Simulation summary

LAK on r2SCAN geometries run on a-InGaZnO4 at a low density of 5.53 g/cm³, Ga atom (bonded to 4 O; 3.86 Å from the defect) at an O vacancy holding two H (charge +2; as one H on metal and a hydroxyl; the missing O was bonded to 2 In, 1 Ga and 1 Zn; nearest metals Ga at 1.7 Å, Zn at 2.0 Å, In at 2.6 Å, In at 2.9 Å and Ga at 3.1 Å) (remark: such values missed their lab check; a learned potential made the glass) finished: NQCC C_Q for Ga-71 = -7.2 MHz